Calculated properties

Crystal  Symmetry  Functional  Result
gadolinium titanium molybdenum oxide Gd2TiMoO8  I-4  r²SCAN  shortest Mo–O distance 1.78 Å; shortest Ti–O distance 1.85 Å; shortest Gd–O distance 2.37 Å
bismuth antimonide BiSb2  C2/m  r2SCAN+rVV10  minimum Sb–Sb interatomic distance 2.83 Å; shortest Bi–Sb distance 2.96 Å